First-principles data

crystal; case; method; remark; result
chlorine diffusing along a symmetric Σ3 (112)[11̄0] tilt boundary in FCC copper; -; DFT-r2SCAN; this method missed its lab check; "relative energy of substitutional Cl, referenced to the most stable Cl state there 0.00 eV; energy of substitutional Cl paired with an Cu-site vacancy, relative to the lowest-energy Cl state there 0.23 eV; relative energy of the Cl interstitial or interstitialcy, referenced to the most stable Cl state there 0.67 eV"
cubic calcium fluoride; diffusion of interstitial N, path: the lowest for long-range travel, charge -1; DFT-r2SCAN; not checked against measurements; migration energy barrier 0.58 eV
reaction Rh(hfac)(CO)2* → Rh(hfac)(CO)* + CO* on Rh(211) precovered with 5.6 NH per nm²; 1.78 nm² cell, hfac: hexafluoroacetylacetonate; RPBE//rev-vdW-DF2; "it binds differently on the clean surface; the top lies below the separated reactants or products"; transition-state energy relative to that on the clean surface, both referenced to the gas phase 0.45 eV
gaseous fluorodimethylaluminium (AlMe2F); "C atom (bonded to 3 H and Al; one of 2 alike), isolated molecule"; CCSD(T) with a fixed core hole on r2SCAN+rVV10 geometries; its lab check passed, but lacked some of these elements; ΔBE(C 1s) vs. gas-phase CH₄ (reference C bonded to 4 H) -0.95 eV